DFT results

compound & symmetry & case & method & result \\
\hline
Al3 As8 Ga1 In4 & I$\bar{4}$m2, #119 & with the lattice vectors of In$_4$GaAl$_3$Sb$_8$ & r²SCAN & ⟨d$_{NN}$⟩ 2.717 Å; mean bond length between the As site and its 4 nearest neighbours 2.754 Å \\
Au2 B1 & Pnnm, #58 & - & HSE & lowest q = 0 optical phonon frequency ν$_{opt}$ (minus sign if imaginary) 10.14 cm⁻¹ \\
Ga2 Mg1 Rh2 Zn1 & P$\bar{3}$m1, #164 & - & HSE & K$_0$ 130 GPa \\
Ge5 Se5 Sn1 Te1 & P3m1, #156 & - & PET-OMat-S (machine-learned potential) & K$_0$ 32 GPa \\
F6 Li1 Lu1 Rb2 & Fm$\bar{3}$m, #225 & with the lattice vectors of Rb$_2$LiScF$_6$ & HSE & theoretical lowest direct bandgap 9.352 eV \\
O4 Sc4 Zr1 & I4/m, #87 & - & r²SCAN & D(E) averaged from about 0.2 eV below to about 0.2 eV above E$_F$ 0.438 states/eV per atom \\
Y2CuZnP2O2 & P-4m2 & - & HSE & stiffness matrix element C33 114.2 GPa; stiffness matrix element C44 28.44 GPa; polycrystalline Poisson's ratio ν (Hill average) 0.293; polycrystalline longitudinal sound velocity 5.286 km/s; transverse sound velocity v$_t$ of the polycrystalline aggregate 2.860 km/s; θ$_D$^el 377.5 K \\
Co3 Mn4 Ni1 & P4/mmm, #123 & - & MEAM (force field) & stiffness matrix element C11 148.9 GPa; stiffness matrix element C12 197.3 GPa; stiffness matrix element C13 165.2 GPa; stiffness matrix element C33 194.7 GPa; stiffness matrix element C44 91.39 GPa \\
Ag3 Pd1 Zn4 & P4/mmm, #123 & - & N12 & D(E) averaged from about 0.2 eV below to about 0.2 eV above E$_F$ 0.289 states/eV per atom \\
As1 Cs1 Na2 & Fm$\bar{3}$m, #225 & - & GGA-PBEsol & conduction-band effective mass 0.08 mₑ \\
Au1 Zn1 & Pmma, #51 & with the lattice vectors of AuAg & HSE12 & D(E) averaged from about 0.4 eV below to about 0.4 eV above E$_F$ 0.251 states/eV per atom; highest zone-center phonon frequency of the computed cell 125.3 cm⁻¹ \\
tetragonal zircon BiVO4 & I41/amd & +1.6% biaxial strain in the (001) plane & r²SCAN & strain along the (001) plane normal -0.957 % \\